[PBEsol] C49 ZrSi₂, (001) surface plane, 9.1 Å slab: mean nearest-neighbour distance = 2.527 Å, slab thickness between the outermost nuclei = 7.554 Å, shortest interatomic distance = 2.367 Å
[LDA] ZnCd3Se4O12 (P-1): electron effective mass = 0.55 mₑ
[r²SCAN] MoTiP₂ (Imm2, #44), substitutional sulfur on the phosphorus site (next to 4 Mo and 2 Ti), 1 out of 18: density of electronic states g(E) within roughly 0.4 eV on either side of the Fermi level = 0.300 states/eV per atom
[PBEsol] AlIn₂N₂As (Pm, #6): density of electronic states g(E) within roughly 0.4 eV on either side of the Fermi level = 0.118 states/eV per atom
[MACE-MPA-0 (machine-learned potential)] PtRu₃ (Imm2, #44), (100) surface plane, 6.8 Å slab: surface energy = 2.76 J m-2
[r²SCAN] Ga₂NP (P3m1, #156) (remark: doubtful: it includes the strain energy of another functional's geometry): E_f = -0.26 eV per atom
[PBE] B2 RuAl (Pm-3m), (110) surface, 6.4 Å film: mean nearest-neighbour distance = 2.581 Å, slab thickness between the outermost nuclei = 4.214 Å, shortest interatomic distance = 2.575 Å
[AM05] HfZrGeTiO₈ (I-4, #82), substitutional bismuth on the hafnium site, 1 out of 4 (remark: doubtful: it includes the strain energy of another functional's geometry): ΔE_sub = 8.70 eV
[PBE+rVV10L] SrGa2H2 (P-3m1), (11-20) surface, 8.9 Å film (remark: doubtful: it includes the strain energy of another functional's geometry): surface energy = 1.08 J m-2
[optB88-vdW] MoHf₃N₂ (C2, #5): density of electronic states g(E) within roughly 0.4 eV on either side of the Fermi level = 0.515 states/eV per atom
[SevenNet-l3i5 (machine-learned potential)] CuH₂AsO₄ (Pna2₁, #33), neutral hydrogen-site vacancy (site 1 of 2), relative to the pure elements, supercell of 32 atoms: energy of formation = 0.55 eV
[PBEsol] ZrNiSi2 (Pmn21), (100) surface, 9.7 Å film: E_vac − EF = 4.13 eV
[MACE-MPA-0 (machine-learned potential)] α-cristobalite SiO₂ (P4₁2₁2, #92), (001) surface plane, 7.0 Å slab: surface energy = 1.91 J m-2; vs experiment: SiO2 (phase not stated): mean surface energy 0.3 J/m²
[r²SCAN] antifluorite Mg2Ge (Fm-3m), (111) surface, 11.0 Å film: calculated direct gap Eg,dir = 1.271 eV; vs experiment: bulk Mg2Ge (Fm-3m): smallest direct gap 1.64 eV
[PBE] ordered AlP₀.₂As₀.₈ (R3m, #160), (11-20) surface plane, 4.0 Å slab: ionisation energy = 5.70 eV
[HSE06@PBE] ordered Mg₀.₂Zn₀.₈S (Imm2, #44), (100) surface plane, 5.7 Å slab: ionisation energy = 6.85 eV
[PBE] PdNi (P-3m1, #164): atomic volume = 13.4 Å^3/atom
[r²SCAN] Cu₂ScN₂Cl (P-6m2, #187), (11-20) surface plane, 9.5 Å slab: mean nearest-neighbour distance = 2.029 Å, slab thickness between the outermost nuclei = 9.330 Å, shortest interatomic distance = 1.908 Å
[rev-vdW-DF2] AlGa₂As₃ (Imm2, #44) (remark: doubtful: it includes the strain energy of another functional's geometry): E_f = -0.37 eV per atom
[r²SCAN+rVV10] Al₄NiCoRh₂ (P4/mmm, #123): density of electronic states g(E) within roughly 0.4 eV on either side of the Fermi level = 0.382 states/eV per atom, degree of spin polarisation around EF = 24.77 %, largest on-site spin moment = 0.848 μB
[PBE] Ti₄ZrSr₅O₁₅ (R-3m, #166), neutral titanium-site vacancy (site 2 of 2), periodic cell with 25 atoms: avg. 1NN radial relaxation around the defect (+ outward, − inward) = 0.121 Å, displacement d_max of the most displaced host atom = 0.222 Å
[r²SCAN+D4+SOC] Cu₆Sr₂P₅ (I4/mmm, #139), (101) surface plane, 4.1 Å slab: E_vac − EF = 3.54 eV
[PBEsol] WMoGeSi3 (P4mm), neutral Ge-on-Mo antisite, 24-atom cell, from the pure elements: energy of formation = 5.26 eV
[HSE06] CaSrPCl (P4/mmm, #123), (110) surface plane, 12.1 Å slab: ionisation energy = 3.77 eV